First-principles data

| Crystal | Symmetry | System | Method | Remark | Result |
|---|---|---|---|---|---|
| 3C-SiC | F-43m | Ni on Si's site, 3C polytype, charge +1, spin 1/2, about C3v symmetry, nucleus: C with 4 Si at 1.88 to 1.89 Å, 4.72 Å from the atom with the most spin, mean of 3 alike | r²SCAN on HSE06 geometries | - | spin density integrated over the atom's Voronoi cell 0.025 electrons |
| monoclinic HfO2 | - | fluorine at the oxygen position complexed with strontium at the hafnium position, charge 0, spin 1/2, on the O site with 3 Hf at a mean 2.08 Å, about C1 symmetry, nucleus: F with 2 Hf at 2.07 to 2.20 Å and 1 Sr at 2.30 Å, part of the defect, 3.09 Å from the atom with the most spin | HSE06 | this charge is never the stable one | spin density integrated over the atom's Voronoi cell 0.000 electrons |
| alpha-Al2O3 | R-3c | Hg on Al's site, charge +1, spin 1, about C3 symmetry, nucleus: Hg with 6 O at 2.06 to 2.17 Å, part of the defect and with the most spin | DD-PBE0 on HSE06 geometries | - | spin density integrated over the atom's Voronoi cell 0.428 electrons |
| Si2N2O | Cmc21 | Al on Si's site next to B on Si's site, charge 0, spin 1, about C1 symmetry, nucleus: Si with 1 O at 1.60 Å and 3 N at 1.70 to 1.81 Å, 4.29 Å from the atom with the most spin | HSE06 | - | spin density integrated over the atom's Voronoi cell -0.002 electrons; local s-channel spin population (PAW-sphere projection) -0.003 electrons; p-orbital spin population in the atom's PAW sphere -0.008 electrons; atomic d spin population ρd (PAW sphere) 0.003 electrons |